Simulation summary

Task: estimate the HSE06 result for Li3AgTe2 (I-42d, No. 122).
Answer: theoretical direct band gap 2.70 eV

Q: What does r2SCAN+D4 give for CuKrI (P4/nmm)?
A: The theoretical direct band gap is 2.64 eV.

Q: What does HSE06 give for Th3PoO8 (Pm-3m, No. 221)?
A: The theoretical direct band gap is 4.77 eV.

Q: What does r²SCAN give for K4O(SO4) (I-4, No. 82)?
A: The theoretical direct band gap is 2.15 eV.

Q: What does HSE06 give for defect chalcopyrite CdGa2S4?
A: The theoretical direct band gap is 3.37 eV.
Measurements on it find a smallest direct gap of 3.25 eV (thiogallate, 300 K, forbidden transition, optical).

Q: What does HSE06 give for MoO2Cl2 (Fmm2)?
A: The theoretical direct band gap is 3.54 eV.

Q: What does r²SCAN give for Cs3Li2Y5O10 (P3m1)?
A: The theoretical direct band gap is 2.89 eV.

Q: What does r²SCAN give for TlGeBO5 (C2/c, No. 15)?
A: The theoretical direct band gap is 2.02 eV.

Q: What does HSE06 give for Th3CO3Se (R3m, No. 160)?
A: The theoretical direct band gap is 1.66 eV.

Task: estimate the HSE06 result for MgMo3S4 (P-1, No. 2).
Answer: theoretical direct band gap 2.00 eV

Q: What does HSE06 give for SrRuS2 (R-3m, No. 166)?
A: The theoretical direct band gap is 2.19 eV.

Q: What does HSE06 give for SnGe2S6 (Ccce)?
A: The theoretical direct band gap is 2.14 eV.